Simulation summary

Within HSE06, Al2As8Be3Si3 (P-4) (spin polarisation off) is found to have a computed Eg of 1.66 eV.

Within r2SCAN, the (20-1) face of CHfO32Sc7V7 (Cm) is found to have a surface energy per unit area of 0.58 J m⁻².

S8Sb2Se3Ti4 (P3) was studied in r2SCAN+rVV10, where its average volume per atom equals 24.2 Å3/atom.

Within r2SCAN, Ge7N12Nb3 (P63/mcm) is found to have a B0 of 128 GPa.

Within r2SCAN, MgCoSi (Pnma) is found to have a B0 of 128 GPa.

zircon-type LuVO4 (I41/amd) was studied in HSE06, where its magnetic moment per atom equals 0.00 μB per atom.

Within r2SCAN, Au3C4Ta8 (P-3m1) is found to have a density of 15.82 g/cc, an energy relative to competing phases of 25 meV per atom, an E_coh of 7.49 eV atom⁻¹ and a density of states at the Fermi level of 0.42 per eV per atom.

The (001) face of Cr2Ni8O11 (P-1) was studied in r2SCAN+U, where its surface energy per unit area equals 1.83 J m⁻².